crystal  symmetry  theory  result  experiment
Ca2Cl7Rb3  I4/mmm  PET-MAD-S 1.6 (machine-learned potential)  mean atomic volume 32.3 Å³ per atom  -
InS  P63mc  PBE  E_form -0.34 eV per atom  InS (Pnnm): formation enthalpy = -33.6 kcal/mol (298 K, combustion calorimetry)